Calculated properties

Task: estimate the MS0 result for tetragonal WMoSr₂O₈ (I4̄m2).
Answer: enthalpy of mixing ΔH_mix from the I41/amd end members SrWO₄ and SrMoO₄ 0.058 meV atom⁻¹